Simulation summary

crystal, space group, case, functional, remark, surface energy [J/m²]
ZrTiO₄, "P2₁/m, monoclinic", "(010) surface plane, thickness t = 5.4 Å", WC, doubtful: it includes the strain energy of another functional's geometry, 1.2
PdCo₂, "P6₃/mmc, hexagonal", "(101̄0) surface plane, thickness t = 7.2 Å", PET-OMat-S (machine-learned potential), -, 1.9
rock-salt PbSe, Fm-3m, "(110) surface, 4.3 Å film", revPBE, doubtful: it includes the strain energy of another functional's geometry, 0.2
InAl₄As₄Sb, "Imm2, orthorhombic", "(010) surface plane, thickness t = 8.2 Å", DFT-PBE, doubtful: it includes the strain energy of another functional's geometry, 0.6